| Compound | Symmetry | System | Functional | Integrated spin magnetization in the atom's Voronoi volume [electrons] |
|---|---|---|---|---|
| 4H-carborundum | - | complex formed by a Si vacancy and vanadium incorporated on the Si sublattice, 4H polytype, charge -1, spin 1, on the hexagonal site of Si and the quasi-cubic site of Si, about Cs symmetry, nucleus: Si with 4 C at 1.84 to 1.90 Å, 1.84 Å from the atom with the most spin, mean of 2 alike | PBEsol on HSE06 geometries | 0.014 |
| monoclinic hafnium(IV) oxide | P2$_{1}$/c, No. 14 | complex formed by Li at an interstitial site and Ti incorporated on the Hf sublattice, charge -1, spin 1, about C1 symmetry, nucleus: Ti with 7 O at 2.09 to 2.38 Å and 1 Li at 2.31 Å, part of the defect and with the most spin | r²SCAN on HSE06 geometries | 1.499 |